HgCd₄SeTe₄ in R3m, #160 | Stillinger-Weber (force field) | volume 33 Å³/atom
Ga₄BAs₃Sb₂ in R3m, #160 | PBEsol | Hill-averaged shear modulus G_H 35.31 GPa | VRH-averaged elastic modulus E 89.69 GPa | elastic tensor component C11 108.4 GPa | elastic tensor component C12 44.87 GPa | elastic tensor component C13 33.81 GPa | elastic tensor component C33 145.6 GPa
Co2CrSe4 in P-42m, on the lattice of Co2CrS4 | PBEsol+DMFT | largest paramagnetic-state d-shell local moment at long times 0.654 μ_B | largest instantaneous d-shell magnetic moment 2.075 μ_B | quasiparticle mass renormalization 1.753
Ag₄CaSrS₄ in C2/m, #12, in the BaCaAg₄S₄ lattice | PET-OMAD-S+D3(BJ) (machine-learned potential) | lowest optical phonon frequency at Γ (imaginary shown as negative) 42.93 cm^-1
YBaTe₂F in P4/mmm, #123 | LDA | calculated minimum direct band gap 0.559 eV
Sr2Ca2Ru4SiGe3 in I4mm, +0.8% biaxial strain in the (001) plane | MACE-MPA-0 (machine-learned potential) | E_strain 1.275 meV per atom | mean biaxial stress (tension positive) 1.155 GPa
TiLa₂CaO₆ in R3̄, #148 | PBEsol | ΔE_f -3.3 eV/atom
CoCuSr₂Si₂ in P4̄m2, #115 | PBEsol (remark: without LO-TO splitting) | top zone-centre optical mode 360 cm^-1